Within DFT (r2SCAN), Pd6Au2Sb (#12) is found to have a states at the Fermi level of 0.54 per eV per atom.
Mn2Co3Zn (Cmmm) was studied in DFT (r2SCAN), where its states at the Fermi level equals 0.74 per eV per atom.
Au5In (Cmmm) was studied in DFT (r2SCAN), where its states at the Fermi level equals 0.29 per eV per atom.
Within DFT (r2SCAN), Hf6PdGa2 (P-62m) is found to have a states at the Fermi level of 0.73 per eV per atom.
Within r²SCAN+rVV10, CsRbReS4 (#11) is found to have a states at the Fermi level of 0.49 per eV per atom.
Mg3Pt4Ga (I4/mmm) was studied in DFT (r2SCAN), where its states at the Fermi level equals 0.19 per eV per atom.
Y3AuGa12 (#123) was studied in DFT (r2SCAN), where its states at the Fermi level equals 0.33 per eV per atom.
ScHfIrAu (#99) was studied in DFT (r2SCAN), where its states at the Fermi level equals 0.73 per eV per atom.
Within DFT (r2SCAN), La10Sn3Te3 (#189) is found to have a states at the Fermi level of 0.66 per eV per atom.
Pd2Ag4Au5 (C2/m) was studied in DFT (r2SCAN), where its states at the Fermi level equals 0.29 per eV per atom.
Within DFT (r2SCAN), CrRhPt4 (#70) is found to have a states at the Fermi level of 1.38 per eV per atom.
CaPd2As2 (#129) was studied in DFT (r2SCAN), where its states at the Fermi level equals 0.40 per eV per atom.
Sn6P2TeSe3 (#12) was studied in r²SCAN+rVV10, where its states at the Fermi level equals 0.37 per eV per atom.
Within DFT (r2SCAN), NbVRh2 (P4/mmm) is found to have a states at the Fermi level of 0.56 per eV per atom.
ScCoNiB2 (#119) was studied in DFT (r2SCAN), where its states at the Fermi level equals 0.36 per eV per atom.
Within DFT (r2SCAN), La3MgCo (#12) is found to have a states at the Fermi level of 1.03 per eV per atom.
Nb3P (I-4) was studied in DFT (r2SCAN), where its states at the Fermi level equals 0.65 per eV per atom.
Within DFT (r2SCAN), Mg2CuIn (#194) is found to have a states at the Fermi level of 0.26 per eV per atom.
Within DFT (r2SCAN), Sc4CuGa3 (#166) is found to have a states at the Fermi level of 0.68 per eV per atom.
Within DFT (r2SCAN), Zr2MnRu5B2 (#127) is found to have a states at the Fermi level of 0.50 per eV per atom.
Within DFT (r2SCAN), Au7As (#225) is found to have a states at the Fermi level of 0.29 per eV per atom.
La2Pd4ZnGa3 (P-4m2) was studied in DFT (r2SCAN), where its states at the Fermi level equals 0.65 per eV per atom.
Within DFT (r2SCAN), Zr2Cr4Si5 (#72) is found to have a states at the Fermi level of 0.47 per eV per atom.
anti-CdI2-type Ta2C was studied in DFT (r2SCAN), where its states at the Fermi level equals 0.21 per eV per atom.